Task: estimate the DFT (PBEsol) result for CaB2HfO6 (R-3c).
Answer: volume 11.3 Å³ per atom

Task: estimate the DFT (r2SCAN) result for PtIr2Cu3 (P-6m2).
Answer: lowest optical phonon at the zone centre (negative if imaginary) 40.82 cm⁻¹

Q: What does DFT (PBEsol) give for ZrNiCuAl (P-3m1)?
A: The volume is 14.6 Å³ per atom.

Task: estimate the PET-OMAD-S (machine-learned potential) result for Pb3MgSeTe3 (Amm2).
Answer: bulk modulus 36 GPa